Simulation summary

With r2SCAN, we obtain for PdCu2Au (space group I4/mmm) a mean Bader charge (Pd) of -0.20 e, a mean Bader charge (Cu) of 0.31 e and a mean Bader charge (Au) of -0.42 e.